DFT results

We ran LDA on Ge_Ga (site 2 of 3) in monoclinic Al₂Ga₃Sb₅ [Cm] (1-in-9 replacement) and found that its calculated HOMO-LUMO energy gap ΔEHL is 0.000 eV.
We ran HSE06@PBE on the (11-20) surface of InGaN2 [P3m1] (5.0 Å film) and found that its E_vac − E_CBM is 4.49 eV.
We ran GGA-PBE on orthorhombic La₂NbO₇Y [Ama2] (remark: doubtful: it includes the strain energy of another functional's geometry) and found that its enthalpy of mixing ΔH_mix from the Cmcm end members La₃NbO₇ and Y₃NbO₇ is -13.25 meV/atom.
We ran PBE+D3 on a (010) slab of monoclinic Al₂GaIn₃N₆ [Cm] (film thickness 10.0 Å) and found that its ionization energy is 5.15 eV.
When an ultrathin sheet of BiSb₂ScSe₂Te₄ is calculated with HSE06 (remark: doubtful: it includes the strain energy of another functional's geometry), the alloy formation energy referenced to the corresponding BiSbSeTe₂ and ScSbSeTe₂ sheets is 4.240 meV/atom.
When trigonal Mo₃S₄Te₄W [P3m1] is calculated with r²SCAN+rVV10, the lattice parameter a is 3.339 angstrom and the unit-cell parameter c is 26.79 angstrom.
When a (001) slab of molybdomenite (lead selenite) (film thickness 19.2 Å) is calculated with r²SCAN, the ionization energy is 5.82 eV.
We ran HSE06@PBE on V_Te× in trigonal In₄S₂SeTe [P3m1] ((0001) biaxial strain ε = -1.5% (indexed on the ordered crystal's axes), 32 atoms per cell) and found that its calculated largest eigenvalue gap in the neighborhood of the Fermi level is 0.956 eV and its calculated HOMO-LUMO energy gap ΔEHL is 0.956 eV.
When Mg_Ga in rhombohedral BGaP₂ [R3m] (1-in-7 replacement) is calculated with PBEsol+D3 (remark: doubtful: it includes the strain energy of another functional's geometry), the substitution energy is 0.70 eV.
We ran LAK on Pb2CdHg3Se2Te4 [Cm] and found that its calculated energy band gap is 0.92 eV.
We ran HSE06@PBE on a (010) slab of monoclinic GeN₂OSi [Cc] (film thickness 8.5 Å) and found that its E_vac − E_CBM is 3.71 eV.
When a (11-20) slab of rhombohedral Cd₂SSe [R-3m] (film thickness 7.9 Å) is calculated with GGA-PBE, the mean NN distance is 2.587 angstrom, the slab thickness d between the centres of the outermost atoms is 6.482 angstrom and the closest atom–atom distance is 2.546 angstrom.
When Te_As in rhombohedral Ag₄AsSbSr [R3m] (1-in-4 replacement) is calculated with MS2 (remark: doubtful: it includes the strain energy of another functional's geometry), the substitution energy is -0.09 eV.
We ran PBE+D3(BJ) on V_Te× in trigonal zirconium ditelluride [P-3m1] (27-atom cell, Zr-rich growth conditions) and found that its formation energy E_f is 1.53 eV.
When A7 antimony is calculated with GGA-PBEsol (remark: doubtful), the density of electronic states g(E) within roughly 0.4 eV on either side of the Fermi level is 0.219 states/eV per atom.
We ran LDA on a (010) slab of orthorhombic Al₂Mo [Cmmm] (film thickness 18.2 Å) and found that its density of electronic states g(E) within roughly 0.2 eV on either side of the Fermi level is 0.841 states/eV per atom.